crystal	symmetry	system	functional	remark	result
Sn3O4	P21/c	+1.5% biaxial strain in the (100) plane	r2SCAN+rVV10	-	energy relative to the unstrained cell 3.352 meV/atom; mean in-plane stress, positive in tension 2.437 GPa
Ba2WAlO6	Fm-3m	-	optPBE-vdW	-	density of states within about 0.2 eV of the Fermi level 0.540 states/eV per atom; shear modulus (Hill average) 92.82 GPa; Young's modulus (Hill average) 234.7 GPa; elastic constant C11 254.0 GPa; elastic constant C12 122.1 GPa; elastic constant C44 116.7 GPa
SnCr₃	Pm3̄n	-	PBEsol	-	volume 13 Å³ per atom
Zr₂Hf₃N₄	C2/m	+2.4% biaxial strain in the (001) plane, other dimensions held	r2SCAN	-	calculated band gap 0.0 eV
BaIn4O7	Pmmn	-	r2SCAN	-	volume 16 Å³ per atom
InMn₅	Cmmm	-	MACE-MPA-0 (machine-learned potential)	-	volume 13 Å³ per atom
CrScO₄	I4₁/amd	spins alternating (001) planes	LDA	doubtful: it includes the strain energy of another functional's geometry	energy relative to the ferromagnetic start 26.66 meV per Cr atom
CoAg₂GeSe₄	Pmn2₁	-	HSE06	not the ground state	largest spin moment on one atom 2.597 μB